Calculated properties

B5Co2Ta3 (C2/m); PBE; calculated E_g: 0.00 eV
AlKS2 (P212121); HSE06; calculated E_g: 4.53 eV
AsCl6Rb (R-3m); DD-r²SCANH with spin-orbit coupling; calculated E_g: 2.93 eV
LiTaO2 (R3m); HSE06; calculated E_g: 2.70 eV